Simulation summary

According to r2SCAN+rVV10, an S vacancy near the interface of a-Al₂O₃ on ML MoS₂ (1.5 Å into the monolayer MoS2 from interface 1, total charge 0, reaction: the S vacancy + H2 → 2 H on its cations) (remark: one path at one site in one model; a lower spin state wasn't relaxed; not checked against measurements) has an activation barrier in the forward direction of 0.67 eV and an activation energy of the reverse reaction of 0.93 eV.
At the LAK on r2SCAN geometries level, a Zn atom (bonded to 4 O; 2.88 Å from the defect) at an O vacancy holding two H (charge 0; as two H on metals; the missing O was bonded to 4 Zn; nearest metals Zn at 1.7 Å, Zn at 1.8 Å, Zn at 2.8 Å, Zn at 2.9 Å and Zn at 3.7 Å) in amorphous oxide of Ga and Zn in the atomic ratio 1:5 (remark: such values missed their lab check; a learned potential made the glass) shows a ⁶⁷Zn quadrupole coupling constant (C_Q) of 38.6 MHz.